Calculated properties

Ba1 Sb2 Th1 [I4_1/amd, #141] by r2SCAN meta-GGA → enthalpy of formation -1.2 eV per atom
K2 Te2 Zn1 [P-4m2, #115] by r2SCAN+rVV10 → enthalpy of formation -0.9 eV per atom
Fe3Ga4 [C2/m] by r2SCAN meta-GGA → enthalpy of formation -0.1 eV per atom
K3AlH6 [P21/c] by r2SCAN meta-GGA → enthalpy of formation -0.3 eV per atom
Ga2 Mn1 Ru1 [P4/mmm, #123] by r2SCAN meta-GGA → enthalpy of formation -0.3 eV per atom
Ir1 Zr4 [I4/m, #87] by BEEF-vdW → enthalpy of formation -0.4 eV per atom
swedenborgite BaCaFe4O7 [Pna2_1, #33] by r2SCAN+U → enthalpy of formation -2.1 eV per atom
Na2MnSnS4 [I-4] by HSE06 hybrid DFT → enthalpy of formation -1.0 eV per atom
Ag1 Cd2 Ga1 Se4 [I-42m, #121] by r2SCAN+rVV10 → enthalpy of formation -0.6 eV per atom
B12 Be1 C2 [R-3m, #166], no spin by r2SCAN meta-GGA → enthalpy of formation -0.1 eV per atom
Se2 Ta3 [I4/mmm, #139] by r2SCAN+rVV10 → enthalpy of formation -0.6 eV per atom
Sc1 Si1 Y1 [I4/mmm, #139] by r2SCAN meta-GGA → enthalpy of formation -0.7 eV per atom
Rb3AsS4 (rubidium tetrathioarsenate) [I-43m, #217] by r2SCAN meta-GGA → enthalpy of formation -1.0 eV per atom
PtCrSbO6 [P42nm] by r2SCAN+U → enthalpy of formation -1.6 eV per atom
Ta1 W1 [Pm-3m, #221] by r2SCAN meta-GGA → enthalpy of formation -0.1 eV per atom
Li2SiO3 [Cmc21] by r2SCAN+rVV10 → enthalpy of formation -2.8 eV per atom [lab value: formation enthalpy = -1649.5 kJ/mol (single crystal, 298.15 K)]
ordered Hf0.75Ti0.25N [Pm-3m, #221] by r2SCAN meta-GGA → enthalpy of formation -1.9 eV per atom
MnP-type PdSn by r2SCAN meta-GGA → enthalpy of formation -0.5 eV per atom
Si2 Te1 [Cmcm, #63] by r2SCAN+rVV10 → enthalpy of formation 0.0 eV per atom
perovskite InCrO3 by r2SCAN+U → enthalpy of formation -2.1 eV per atom
2H delafossite silver aluminate by r2SCAN meta-GGA → enthalpy of formation -2.2 eV per atom
Be4 Ni1 Zn1 [F-43m, #216] by r2SCAN meta-GGA → enthalpy of formation -0.2 eV per atom
HoBr3 [C2/m] by r2SCAN+rVV10 → enthalpy of formation -2.1 eV per atom [lab value: HoBr3 (R-3): formation enthalpy = -840.9 kJ/mol (298 K)]
C1 Cr2 Dy1 Si2 [P4/mmm, #123] by r2SCAN meta-GGA → enthalpy of formation -0.5 eV per atom
Li2 Mo3 S4 [P1, #1] by r2SCAN meta-GGA → enthalpy of formation -1.1 eV per atom
Ca2 Ir3 Mn1 [R-3m, #166] by r2SCAN meta-GGA → enthalpy of formation -0.5 eV per atom
ordered Ba0.2Sr0.8O [R-3m, #166] by r2SCAN+rVV10 → enthalpy of formation -3.0 eV per atom
Ba2 Ce1 Mn1 O5 [Imma, #74] by r2SCAN+U → enthalpy of formation -3.0 eV per atom
Ni2 Ta1 Te3 [P2_1/m, #11] by r2SCAN+rVV10 → enthalpy of formation -0.4 eV per atom
Ba1 Bi1 O6 Sb1 Sr1 [R3, #146] by HSE06 hybrid DFT → enthalpy of formation -2.0 eV per atom
Ga1 O3 V1 [P6_3/mmc, #194] by r2SCAN+U → enthalpy of formation -2.3 eV per atom
Ge3 La1 V1 [P6_3/mmc, #194] by DFT (PBEsol) → enthalpy of formation -0.6 eV per atom